(10-11) LiGaGeO4 surface (space group R3) / DFT (r2SCAN) / surface energy σ 1.4 J/m²
(10-1) Mg11GaSe8S4 surface (space group P1) / DFT (r2SCAN) (remark: perhaps lowered by a distortion) / surface energy σ 0.7 J/m²